First-principles data

r2SCAN meta-GGA gives w-BN (P63mc) (+2% biaxial strain in the (0001) plane) an energy relative to the unstrained cell of 15.44 meV/atom and a mean in-plane stress, positive in tension of 20.07 GPa.